{"formula": "Dy2O2Te", "sg": "I4/mmm", "xc": "DFT (r2SCAN)", "remark": "4f levels left out", "energy above hull [meV/atom]": 8, "density [g/cm³]": 8.46, "formation energy with spin-orbit coupling [eV/atom]": -3.283}
{"formula": "hexagonal CaLaNi4Si2", "sg": "P-6m2", "xc": "DFT (r2SCAN)", "electrons per atom (filled shells, Si 3p)": 3.3, "band centre from the Fermi level (filled shells, Si 3p) [eV]": -3.53}
{"formula": "hexagonal Al3GaZn3", "sg": "P63/m", "xc": "DFT (r2SCAN)", "states at the Fermi level per eV per atom of its element (Zn 3d)": 0.013, "states at the Fermi level per eV per atom of its element (Ga 4s)": 0.10, "states at the Fermi level per eV per atom of its element (Ga 4p)": 0.24, "states at the Fermi level per eV per atom of its element (Al 3p)": 0.27}
{"formula": "apatite-type As3FO12Sr5", "xc": "hybrid DFT (HSE06)", "calculated least direct gap [eV]": 6.13, "calculated band gap with spin-orbit coupling [eV]": 6.10}